Simulation summary

Calculations on a substrate-free ZrO2 film 6 cation layers thick, cut parallel to the (001) plane of the tetragonal P42/nmc crystal (indexed on a 3.6 × 3.6 × 5.2 Å cell, with 1 NH3 taken up on each face per 26 Å² cell) with r²SCAN+rVV10 (remark: not checked against measurements; the film left that phase as it relaxed, and what it became depends on the search; sensitive to the arrangement of H) yield an interlayer spacing between cation layers 1 and 2 (numbered from the surface with the higher vacuum level) of 2.636 Å, an interlayer spacing between cation layers 2 and 3 (numbered from the surface with the higher vacuum level) of 2.643 Å, an interlayer spacing between cation layers 3 and 4 (numbered from the surface with the higher vacuum level) of 2.640 Å, an interlayer spacing between cation layers 4 and 5 (numbered from the surface with the higher vacuum level) of 2.644 Å and an interlayer spacing between cation layers 5 and 6 (numbered from the surface with the higher vacuum level) of 2.627 Å.

With r²SCAN+rVV10, we obtain for a free-standing (001) film of 6 cation layers cut from polar orthorhombic (Pca21) HfO2 (polar axis c, in-plane lattice relaxed, with areas as cut, bare, faces named by its polarization as cut) (remark: not checked against measurements; the film left that phase as it relaxed, and what it became depends on the search) a cation interlayer distance d_1,2, counted from the positive polar face of 2.597 Å, a cation interlayer distance d_2,3, counted from the positive polar face of 2.704 Å, a cation interlayer distance d_3,4, counted from the positive polar face of 2.616 Å, a cation interlayer distance d_4,5, counted from the positive polar face of 2.704 Å and a cation interlayer distance d_5,6, counted from the positive polar face of 2.597 Å.